{"formula": "reaction CH3OH* → CH2OH* + H* on Ru(0001) precovered with 1.3 DMBD per nm²", "case": "1.59 nm² cell, dmbd: 2,3-dimethylbutadiene", "xc": "optB88-vdW//rev-vdW-DF2", "remark": "the same calculation in rev-vdW-DF2 missed its lab check on clean surfaces' barriers; the clean surface's cell may differ in width", "ETS(covered) − ETS(clean), both relative to the gas phase [eV]": 0.13}
{"formula": "the reaction Rh(hfac)(CO)2* → Rh(hfac)(CO)* + CO* on Rh(211) precovered with 10.1 H per nm²", "case": "1.78 nm² cell, hfac: hexafluoroacetylacetonate", "xc": "r2SCAN+rVV10//rev-vdW-DF2", "remark": "the same calculation in rev-vdW-DF2 missed its lab check on clean surfaces' barriers; the slab's lower magnetic state isn't used; it binds differently on the clean surface", "ETS(covered) − ETS(clean), both relative to the gas phase [eV]": 0.81}